First-principles data

HSE06 at r²SCAN's lattice predicts that the Lu-C pair (Lu_Hf–C_O) in monoclinic HfO2 in No. 14 (q = +2, 3-coordinate O site, point group C1) has a defect bond length d_C-O (shortest) of 1.363 Å.